{"formula": "monoclinic Ni5O6", "sg": "C2/m, monoclinic", "xc": "r2SCAN", "largest atomic moment [μB]": 1.56, "magnetisation [T]": 0.00, "lead of parallel spins over the best other order [meV per magnetic atom]": -89}
{"formula": "monoclinic CsEuAsTe3", "sg": "P21/c, monoclinic", "xc": "r²SCAN+rVV10", "volume [Å³ per atom]": 37.2}
{"formula": "monoclinic K6Si2O7", "sg": "P21/c, monoclinic", "xc": "r²SCAN+rVV10", "shear modulus [GPa]": 24, "Young's modulus [GPa]": 62}
{"formula": "monoclinic YBiO4", "sg": "P2/c, monoclinic", "xc": "r2SCAN", "energy of formation [eV per atom]": -2.21}
{"formula": "AlSbTe", "sg": "Pnma", "xc": "HSE06", "computed least direct gap [eV]": 1.48}
{"formula": "monoclinic YAs15O24", "sg": "Pm, monoclinic", "xc": "r2SCAN", "net moment [μB per atom]": 0.00}
{"formula": "triclinic Ca2La2MgTi3O12", "sg": "P1, triclinic", "xc": "DD-RSH-CAM with spin-orbit coupling", "computed band gap [eV]": 4.91}
{"formula": "tetragonal CaPt4Si2 (211)", "sg": "P42/mnm, tetragonal", "xc": "r2SCAN", "adsorption energy of whole N2 in r2SCAN [eV]": -0.27}
{"formula": "Ba2Cu2HfS5", "sg": "C2/m", "xc": "r²SCAN+rVV10", "density [g/cm³]": 5.63, "energy above competing phases [meV/atom]": -29, "cohesive energy [eV/atom]": 5.16}
{"formula": "Zr2TiAl", "sg": "Fm-3m", "xc": "r2SCAN", "density [g/cm³]": 5.30, "energy above competing phases [meV/atom]": 69, "cohesive energy [eV/atom]": 5.15, "states at Fermi level [per eV per atom]": 0.76}
{"formula": "orthorhombic Y2CuSi3 (111)", "sg": "Fmmm, orthorhombic", "xc": "RPBE", "adsorption energy of N by RPBE [eV]": -0.79}
{"formula": "cubic ScCu3", "sg": "Pm-3m, cubic", "xc": "r2SCAN", "energy of formation [eV per atom]": -0.02}
{"formula": "orthorhombic CoTe2", "sg": "Pnnm", "xc": "r2SCAN", "net moment [μB per atom]": 0.33}
{"formula": "zinc-blende CdSe", "sg": "F-43m", "xc": "DD-r²SCANH with spin-orbit coupling", "excess of the least direct gap over the band gap by DD-r2SCANH [eV]": 0.00}
{"formula": "tetragonal LuNiBC", "sg": "P4/nmm, tetragonal", "xc": "r2SCAN", "density [g/cm³]": 9.38, "energy above competing phases [meV/atom]": -44, "cohesive energy [eV/atom]": 6.34, "states at Fermi level [per eV per atom]": 0.16}
{"formula": "monoclinic InGa2AlO6", "sg": "C2/c, monoclinic", "case": "native oxygen interstitial", "xc": "the study of a defect (r²SCAN, against HSE06's band edges)", "defect's formation energy in mid-gap, under the growth that favours it [eV]": 3.17, "interstitial's formation energy in mid-gap, from its element [eV]": 2.07}